stannous oxide (SnO) [Pca2₁] | DFT (LDA) | heat of formation -1.50 eV per atom [experiment: SnO (tetragonal, P4/nmm): formation enthalpy -286 kJ/mol]
KCa₂Cd₂As₃ [R3̄m] | DFT (r2SCAN) | heat of formation -0.85 eV per atom
ZrIrSb [F-43m], -3.6% biaxial strain in the (001) plane | DFT (LDA) | strain energy per atom 48.48 meV per atom | ⟨σ_∥⟩ (tension positive) -10.83 GPa
GaAl₃PAs₃ [Cm], biaxial ε_∥ = -1%, (010) plane | r2SCAN0 | calculated E_g (direct) 3.337 eV
Heusler TiCo₂Al, +1% uniaxial strain parallel to [110] | DFT (r2SCAN) | calculated energy band gap 0.00 eV
WNb₂Mo₃ [P4/mmm] | PET-OMAD-S (machine-learned potential) (remark: without LO-TO splitting) | highest Γ-point phonon frequency 244 cm^-1
BaK₂HfSe₃S [P1] | MACE-MPA-0 (machine-learned potential) | volume per atom 34.0 Å^3/atom
Sr₂YSbO₆ [C2/m], constrained to the Sr₂ScSbO₆ lattice | hybrid DFT (HSE06) | calculated energy band gap 6.52 eV